Within TASK, ScSeF [No. 186] is found to have an electron effective mass m* of 1.21 m0. Nb2FeS6 [No. 8] (+0.8% uniaxial strain along [010]) was studied in DFT (LDA), where its electron effective mass m* equals 0.49 m0. LiCrSe2 [R-3m] was studied in HSE03, where its electron effective mass m* equals 0.74 m0. Within DFT-r2SCAN, Ga2In4P3As3 [No. 115] is found to have an electron effective mass m* of 0.05 m0.